Computed values

Within r²SCAN, a free-standing 0.61 nm thick (110) film of NiAl (Pm-3m) (3 atomic layers, with 8.6 O atoms/nm² adsorbed in an ordered layer on the top face) is found to have a separation of atomic planes 1 and 2 from the top after relaxation of 2.082 Å and a separation of atomic planes 2 and 3 from the top after relaxation of 2.012 Å.
P-4m2 Si3Ge with 2.5×10²⁰ As atoms/cm³ occupying 0.694% of the Si positions (ordered alloy, periodic array of neutral dopants, site beside 2 Si and 2 Ge, at the undoped r2SCAN lattice, site symmetry mm2, no spin-orbit coupling) was studied in LAK on r2SCAN geometries (remark: not checked against measurements; another form is close in energy, and other methods may prefer it), where its valence-band shift ΔEv relative to the undoped crystal, aligned at the host cores equals -0.014 eV, its spectral weight retained by the valence band edge equals 99 %, its atom-projected weight of As at the valence band edge EV equals 0.3 %, its shift of the conduction band minimum on doping, referenced to the host atomic cores equals -0.023 eV, its Bloch character retained by the conduction band edge equals 100 % and its percentage contribution of arsenic to the conduction band minimum (CBM) equals 0.9 %.
Within LAK on r2SCAN geometries, an In atom (bonded to 6 O; 3.32 Å from the defect) at interstitial H (charge -1; as a hydroxyl; nearest metals Ga at 2.5 Å, Ga at 2.6 Å, In at 2.8 Å, Ga at 3.1 Å and Ga at 3.1 Å) in amorphous multicomponent oxide with In, Ga and Zn cations in a mole ratio of 2:1:1 (remark: such values missed their lab check, which had only other elements; a learned potential made the glass; it may ionize in a larger cell; metals trap two of the electrons, and in HSE06 such forms are almost never as stable as charge +1; includes a lasting rearrangement of the glass; the sign means little, as η is near 1) is found to have a ¹¹⁵In quadrupolar coupling constant C_Q of 65 MHz.
An O atom (bonded to 1 In and 2 Ga; 3.90 Å from the defect) at interstitial H (charge -1; as H on metal; nearest metals In at 1.7 Å, Zn at 2.8 Å, Ga at 3.6 Å and Ga at 3.8 Å) in low-density non-crystalline InGaZnO4 (mass density 4.75 g/cm³) was studied in r²SCAN (remark: not checked against measurements; a learned potential made the glass; usually not the lowest form at this charge; without the cell's charged background, about 0.2 eV higher per unit of positive charge; with the core hole its sign may differ), where its initial-state ΔBE(O 1s) vs. the O mean in the defect-free film equals 0.11 eV and its initial-state O 1s core-level shift (CLS) from the same atom's binding energy in the pristine structure equals -0.04 eV.
Within r²SCAN, a Ge-on-Al substitution paired with a vacant O site in alpha-aluminum(III) oxide (#167) (ground-state configuration in each charge state) (remark: not checked against measurements) is found to have a transition level ε(+/0) measured from the VBM of 4.87 eV, a pressure dependence of the (+1/0) level above EV, d(ET − EV)/dP of 24 meV/GPa and a shift per unit pressure of the (+1/0) trap depth measured from the conduction band edge, EC − ET of 25 meV/GPa.
Within r²SCAN, the Si adatom on Si-terminated C49 TiSi2(021) (ideal cut) (remark: not checked against measurements; another, rearranged cut of this plane is lower; this ideal face wouldn't be stable in equilibrium) is found to have a Vineyard prefactor for hopping along [100] of 6.6 THz and an unstable-mode frequency at the saddle point, [100] hop (magnitude) of 1.7 THz.
F on O's site next to interstitial H in monoclinic HfO2 (P21/c) (charge +1, spin 1/2, on the O site with 3 Hf at a mean 2.08 Å, about C1 symmetry, nucleus: O with 4 Hf at 2.12 to 2.29 Å, 2.13 Å from the atom with the most spin) was studied in HSE (remark: this charge is never the stable one), where its ¹⁷O HFC principal value Aii (lowest in magnitude) equals 3.28 MHz, its ¹⁷O A-tensor eigenvalue of intermediate magnitude equals 4.79 MHz, its ¹⁷O A-tensor eigenvalue of largest magnitude equals -17.1 MHz and its A_iso^core(¹⁷O) equals 4.03 MHz.
Within PBEsol on HSE06 geometries, interstitial C in zincblende Si0.5Ge0.5 (#216) (an ordered alloy, charge -1, spin 1/2, about Cs symmetry, nucleus: Si with 1 C at 1.78 Å and 3 Ge at 2.37 to 2.51 Å, 2.79 Å from the atom with the most spin) is found to have a Voronoi atomic spin population ρ of 0.017 electrons.
Within rev-vdW-DF2, OH adsorbed on Cl-precovered Mo(110) with 8.9 Cl atoms per nm² (slab cell with a surface area of 1.12 nm²) (remark: this method missed its lab check on clean surfaces; the layer rearranges into a higher form than its reference, and a lower one may exist) is found to have a formation energy (reference species: H2O(g), H2(g)) of -0.68 eV and a change in adsorption energy relative to the clean surface (positive = weaker binding) of 0.73 eV.
Within r²SCAN, S_As at the Ga core of the 30° Shockley partial dislocation in gallium monoarsenide (GaAs) (#216) (Burgers vector 1/6⟨112⟩, line along ⟨110⟩, glide plane (111), core structure: glide set, with its core atoms paired along the line, one defect per 16.0 Å of line) (remark: this method missed its lab check in Si; includes the potential of a charged line, which depends on the cell) is found to have a defect–dislocation binding energy for q = +1, positive for attraction of 0.45 eV.
A C atom (in a molecule with no bond to the surface; bonded to O and Ru; one of 2 alike) of intact adsorbed RuCpEt(CO)2 on a-SiO2 (4.1 OH/nm²) (coverage 0.69 × 10¹⁴ cm⁻²) was studied in PBEsol ΔSCF on r2SCAN+rVV10 geometries (remark: not checked against measurements; one small patch, and a learned potential made the glass; the surface is metastable, as it has a lower form), where its core-level C 1s binding-energy shift (relative to C bonded to O and Ru in gaseous RuCpEt(CO)2) equals -0.54 eV.
Within GGA-PBEsol, elemental silicon (Si) (#227) (biaxial tension, εxx = εyy, σzz = 0, z ⊥ (100)) is found to have a true stress averaged over the two in-plane directions at ε_biax = 12% of 12.6 GPa, a true stress averaged over the two in-plane directions at ε_biax = 14% of 13.1 GPa, a true stress averaged over the two in-plane directions at ε_biax = 14.5% of 13.1 GPa, a true stress averaged over the two in-plane directions at ε_biax = 15% of 13.0 GPa, a true stress averaged over the two in-plane directions at ε_biax = 15.5% of 12.9 GPa and a true stress averaged over the two in-plane directions at ε_biax = 16% of 12.4 GPa.
Within r2SCAN+rVV10, wurtzite ZnO with Mg on 33.3% of the cation sites ((0001) film at -1% biaxial strain, one quasi-random Zn32Mg16O48 cell) is found to have a unit-cell volume per cation site of 23.21 Å3, a ratio of lattice constants c/a of 1.626, an average internal parameter u of 0.3777 and a mean in-plane stress (tensile positive) of -2.2 GPa.
Within r2SCAN+rVV10//rev-vdW-DF2, the surface reaction MoNBr(ads) → MoBr(ads) + N(ads) on the Mo/N termination of β-Mo2N(001) (remark: this method puts whole depositions too far uphill) is found to have a ΔE_rxn (species adsorbed separately) of 0.63 eV.
Ba interstitial in hydrogenated amorphous silicon nitride (a-SiN:H, 20 at.% H) (EF − E_VBM = Eg/2) was studied in r2SCAN+rVV10 on r2SCAN geometries (remark: not checked against measurements; the glass is a bond-switching model; no lower charge was tried), where its stable charge state q equals 0.00 e.
Co(CO)2(ads) on CoSi(100) with Co/Si termination was studied in rev-vdW-DF2, where its net Bader charge of the adsorbate equals -0.52 e, its adsorption-induced work function change at a coverage of one adsorbate per 1.17 nm² equals 0.61 eV and its harmonic ν_max of the adsorbate equals 1988 cm⁻¹.
Within PBE0-D3(BJ)//ωB97X-D3(BJ), the gas-phase dissociative electron attachment e⁻ + MoO(Me-amd)2 → MoO(Me-amd)⁻ + Me-amd (Me-amd: N,N'-dimethylacetamidinato) (remark: not checked against measurements; a ground state's spin is unsure) is found to have a reaction threshold energy from thermochemistry at 0 K of 4.26 eV.
AlH(EtCp) adsorbed on Al-terminated RuAl(100) was studied in optB88-vdW//rev-vdW-DF2 (remark: the same calculation in rev-vdW-DF2 missed its lab check), where its formation energy, ΔE_form, using solid Al, CH4 gas and H2 gas as references equals 5.86 eV.
an isolated pair of neutral P and Hf atoms (lowest electronic state found, relative to the separate atoms) was studied in scalar-relativistic ωB97M-V (remark: not checked against measurements), where its potential energy of interaction with the atoms 0.25 Å apart equals 10078.4 eV, its potential energy of interaction with the atoms 0.3 Å apart equals 6393.9 eV, its potential energy of interaction with the atoms 0.35 Å apart equals 4270.9 eV, its potential energy of interaction with the atoms 0.4 Å apart equals 2966.9 eV, its potential energy of interaction with the atoms 0.45 Å apart equals 2110.0 eV and its potential energy of interaction with the atoms 0.5 Å apart equals 1520.3 eV.
Within HSE, a vacant O site near the interface of (001)-oriented monoclinic HfO2 on amorphous SiO2 (2-coordinated site (all Si) in amorphous SiO2, 6.2 Å away from interface 1) (remark: one site in one model; this method missed its lab check) is found to have an isotropic 29Si hyperfine splitting constant of the atom bearing the most spin density, in the +1 charge state of -246.2 MHz.
An O atom (bonded to 2 Ga and 1 Zn; 3.43 Å from the defect) at interstitial H (charge -1; as H on metal; nearest metals Ga at 1.5 Å, Ga at 1.9 Å, Ga at 3.1 Å, Ga at 3.6 Å and In at 3.8 Å) in amorphous multicomponent oxide with In, Ga and Zn cations in a mole ratio of 2:3:1 was studied in r²SCAN (remark: such values missed their lab check; a learned potential made the glass; usually not the lowest form at this charge; includes a lasting rearrangement of the glass), where its C_Q (e²qQ/h) of ¹⁷O equals 5.05 MHz and its EFG tensor asymmetry equals 0.77.
Within ωB97X-D3(BJ), gaseous dmamp (name: 1-dimethylamino-2-methyl-2-propoxyl radical) is found to have a least positive Hirshfeld partial charge among the CH3 groups of 0.02 e, a most positive Hirshfeld fragment charge of any CH3 unit of 0.08 e, a Hirshfeld atomic charge of N of -0.13 e, a Hirshfeld partial charge on the CH2 unit of 0.10 e, a Hirshfeld atomic charge of the C with no bonds to H of 0.04 e and a Hirshfeld atomic charge of O of -0.19 e.
Within ωB97X-D3(BJ), gaseous SiH2FI (name: fluoroiodosilane) is found to have a zero-point energy EZP of 0.575 eV, a lowest harmonic frequency of 195 cm⁻¹ and a maximum harmonic vibrational wavenumber of 2307 cm⁻¹.
Within rev-vdW-DF2, the reaction Ti(N(CH3)2)* → Ti* + N(CH3)2* on Al-terminated γ-TiAl(110) (remark: this method missed its lab check) is found to have an intrinsic activation energy of the surface step, from the adsorbed reactant of 1.03 eV.